Simulation summary

r²SCAN run on TiNi₃Pt₄ in I4/mmm finished: shortest Ni–Pt distance = 2.62 Å, shortest Ti–Pt distance = 2.66 Å
r²SCAN run on Mo₂Ni₅Pt₂ in C2/m finished: real relative permittivity (n² − k²) at 633 nm = -4.5, imaginary part of the dielectric constant at a wavelength of 633 nm = 47
r²SCAN run on Ca₂IrInN in P4/mmm finished: spectral width of the indefinite-permittivity range = 0.00 eV, ⟨ε2^inter⟩ (800–2500 nm) = 18
r²SCAN run on Nb₄RhPt₃ in P4/mmm finished: CIELAB lightness = 84, CIE a* = -2, CIE 1976 b* coordinate = 6, C*ab = 6